compound	symmetry	case	functional	remark	result
an isolated pair of neutral As and Pb atoms	-	lowest electronic state found, spin-unrestricted	scalar-relativistic r2SCAN	-	⟨S²⟩ value at R = 1.4 Å 0.76; ⟨S²⟩ value at R = 1.5 Å 0.76; ⟨S²⟩ value at R = 1.6 Å 0.76; ⟨S²⟩ value at R = 1.8 Å 0.76; ⟨S²⟩ value at R = 2 Å 0.76; ⟨S²⟩ value at R = 2.2 Å 0.76
wurtzite-structure Ga<sub>0.75</sub>Sc<sub>0.25</sub>N with 4.17% of its cation sites occupied by Y	-	unstressed, one Ga<sub>34</sub>Sc<sub>12</sub>Y<sub>2</sub>N<sub>48</sub> SQS, uniform polarity inversion across the flat-layer hexagonal state	r2SCAN+rVV10	this method missed its lab check; real films switch at far lower fields	intrinsic coercive field from the maximum slope of the switching path, forward 23.5 MV/cm; ideal coercive field from the steepest point of the switching energy profile, backward 23.4 MV/cm
non-crystalline SiOCN with 11 atom % H (represented by Si<sub>40</sub>O<sub>40</sub>N<sub>18</sub>C<sub>10</sub>H<sub>14</sub>)	-	reaction Si-N + HF → Si-F + H-N of one molecule with one Si-N bond, one representative scissile bond of 1.72 Å making angles of 122° and 127° at N, first shells: 2 O and 2 N around the attacked Si, 3 Si around the leaving N	r2SCAN+rVV10	the glass is a bond-switching model	ZPE correction to the energy of the reactant complex (relative to the isolated molecule and pristine glass) 0.08 eV
ZnInGaO₄	#160	potassium substituting for zinc, chemical potentials referenced to the elemental phases	rev-vdW-DF2 with HSE06 band edges	not checked against measurements	ΔH<sub>f</sub> (E<sub>F</sub> = E<sub>VBM</sub> + E<sub>g</sub>/2) 2.86 eV; energetically most favorable charge state, Fermi level halfway between VBM and CBM -1 e
gaseous GeCl(OH)2	-	name: chlorodihydroxogermanium	ωB97M-V//ωB97X-D3(BJ)	-	Ge 4s character of the excess-electron orbital in the relaxed anion 29 %; Ge 4p character of the excess-electron orbital in the relaxed anion 26 %; O 2p character of the excess-electron orbital in the relaxed anion 22 %; Cl 3p character of the excess-electron orbital in the relaxed anion 17 %; root-mean-square radius of the excess electron's orbital at the optimized anion geometry 1.9 angstrom
zinc-blende AlP	F-43m, no. 216	substitutional Na on the Al site (NaAl), [defect] = 1×10²⁰ cm⁻³, q = -2, ignoring scattering from mobile carriers	r2SCAN + T-matrix and Boltzmann transport	this method missed its lab check on dopants that give free carriers	κ<sub>L</sub> (300 K, defect mass perturbation only) 104 W/(m K)
clean Mo(110)	-	full inhibitor layer of butylphosphonic acid (bound by BuPO3H2 → PC4H10O3* + ½ H2), in-plane cell area 1.54 nm², areal density of 5.9 molecules/nm²	r2SCAN+rVV10	-	mean surface-adsorbate O-Mo bond length 2.26 angstrom; average total Bader charge of the largest chemisorbed fragment of a molecule -0.73 e; change in surface dipole moment per simulation cell from the uninhibited surface (positive when its positive end faces outward) 1.85 e Å
gas-phase dissociative electron attachment e⁻ + TeMe(SH) → TeMe + SH⁻	-	-	ωB97M-V//ωB97X-D3(BJ)	not checked against measurements	0 K thermochemical threshold energy -0.09 eV
reaction RuO(Cp)* → RuO* + (Cp)* on Ru(10-11)	-	-	rev-vdW-DF2	this method puts whole depositions too far uphill	reaction energy with each species adsorbed separately -0.47 eV
structural model 2 of SiO<sub>2</sub> on (001)-oriented Si	-	Si dangling bond (backed by three Si, a centre of the Pb family) (charge -1; 0.9 Å into the Si from the interface; nearest its centre are Si at 0.0 Å, Si at 2.3 Å and Si at 2.4 Å) in a stack	PBEsol on HSE06 geometries	atoms' shifts narrowly missed their lab check; one small model of the interface	initial-state contribution to the defect-induced Si 2p binding-energy shift of an atom 0.0 Å from the defect's center -1.01 eV; initial-state contribution to the defect-induced Si 2p binding-energy shift of an atom 2.3 Å from the defect's center -0.48 eV; initial-state Si 2p BE shift due to the defect for the atom with the lower of 2 distinct values 2.4 Å from its center -0.61 eV; initial-state Si 2p core-level shift (CLS) in binding energy due to the defect for a single atom at 2.4 Å from its centre (higher in value of 2 inequivalent sites there) -0.48 eV; initial-state contribution to the defect-induced O 1s binding-energy shift of an atom 3.3 Å from the defect's center -0.37 eV; initial-state contribution to the defect-induced O 1s binding-energy shift ΔE<sub>B</sub>, averaged over 2 atoms 3.4 Å from the defect center (algebraically lower of 2 distinct shifts at that distance) -0.54 eV
polar orthorhombic Pca2₁ HfO<sub>2</sub> with La on an Hf site paired with a vacant O site at the 180° domain wall on (100)	-	tetragonal mode unflipped at the wall, zero polar-layer shift, total defect charge +1, sites (0, 0, 0) and (0.25, -0.25, 0.25) of the nonpolar prototype cell, 3-fold O site, areal pair density 1/(51 Å²)	HSE06 on r2SCAN+rVV10 geometries	not checked against measurements; the defect changes its form as the wall passes; the defect's form is only metastable; uncorrected for its images' field, which can attract the wall	absolute difference in defect energy between the two domains 0.425 eV
GaN(10-10) with each topmost Ga capped by one OH and each topmost N by one H	-	etch step *Ga + *NH2 + HF(g) → *Ga-F + NH3(g) (HF turning NH2 into NH3; once the site has reacted with 1 HF), simulation box with 0.99 nm² in-plane area	rev-vdW-DF2//r2SCAN+rVV10	not checked against measurements; a higher saddle may lie on the way; the saddle covers only a later part of the step; the saddle covers only part of the step	reverse barrier height measured from the adsorbed product state 0.97 eV
indium zinc oxide (amorphous, 1 In per 5 Zn)	-	Zn atom (bonded to 4 O; 3.02 Å from the defect) at an O vacancy (charge 0; the missing O was bonded to 4 Zn; nearest metals Zn at 1.7 Å, Zn at 1.9 Å, Zn at 2.1 Å, Zn at 2.8 Å and Zn at 2.9 Å)	HSE06 on r2SCAN geometries	such values missed their lab check; a learned potential made the glass; it may ionize in a larger cell	C_Q (e²qQ/h) of ⁶⁷Zn 12.6 MHz
gaseous NbO(OH)3	-	name: trihydroxooxoniobium	r2SCAN-D4//ωB97X-D3(BJ)	not checked against measurements	vertical ionization potential 11.00 eV; ionization energy (adiabatic) 10.16 eV; adiabatic electron affinity 0.12 eV; VDE of the anion 1.17 eV
Zr<sub>2</sub>Al<sub>2</sub>O<sub>7</sub> (amorphous)	-	reaction Zr-O + HF → Zr-F + H-O of one molecule with one Zr-O bond, one representative site: d(Zr–O) = 2.38 Å, attacked Zr neighbors 7 O, leaving O neighbors 1 Al + 3 Zr, ∠Zr–O–X = 87°, 90°, 129° from this bond	r2SCAN+rVV10	this method missed its lab check on reaction energies; a learned potential made the glass; other bonds change too; the search is unsure in glasses with a metal; the molecule splits at another bond first	change in Gibbs free energy on reaction at 1 bar per gaseous species and 25 °C 0.51 eV; change in Gibbs free energy on reaction at 1 bar per gaseous species and 400 °C 1.12 eV; change in Gibbs free energy on reaction at 1 bar per gaseous species and 900 °C 1.92 eV
gas-phase reaction MoCp(allyl)(CO)2 → MoCp(allyl)(CO) + CO	-	-	a collision-limit estimate on r2SCAN-D4//PBE0-D3(BJ)	not checked against measurements; a ground state's spin is unsure	maximum possible log10 k∞ at 200 °C, k∞ in s⁻¹ -6.8; maximum possible log10 k∞ at 300 °C, k∞ in s⁻¹ -2.4; maximum possible log10 k∞ at 400 °C, k∞ in s⁻¹ 0.7